Computed values

intermetallic Pt₄AgZn₅ (P4/mmm) was studied in r2SCAN+SOC, where its density of states within about 0.4 eV of the Fermi level equals 0.234 states/eV per atom.
Within AM05, intermetallic V₂Co₃ (P2₁/m) is found to have a density of states within about 0.4 eV of the Fermi level of 1.281 states/eV per atom.